*RhCl3 → *RhCl2 + *Cl on Rh(111) predosed with aluminum to 11.9 atoms nm⁻², supercell area of 1.01 nm²; RPBE//rev-vdW-DF2 (remark: the search may have missed a lower arrangement of the layer; no saddle, as the path falls straight to the products; a reactant or product has no intact minimum); apparent barrier along the proposed path, referenced to the gas-phase reactant: -1.79 eV